Compound & Space group & Case & Functional & Remark & Result \\
\hline
H$_{2}$MnO$_{2}$ & - & nanosheet & HSE06 & - & E$_{vac}$ − E$_{VBM}$ 3.27 eV \\
wolframite-type indium tantalate(010) slab & - & 5.8 Å slab & r2SCAN & doubtful: it includes the strain energy of another functional's geometry & surface energy 0.96 J m-2 \\
VHf$_{2}$S$_{6}$ & C2/m, No. 12 & nanosheet, 1-layer slab & PBE+D3(BJ) & - & energy of cleavage 0.44 J m-2 \\
merenskyite (palladium ditelluride) & - & Br$_\text{Te}$ center, +0.8% biaxial strain in the (0001) plane, 1/18 doping & PBEsol & doubtful & ⟨d$_{NN}$⟩ (dopant site, 3-fold coordination) 2.738 Å \\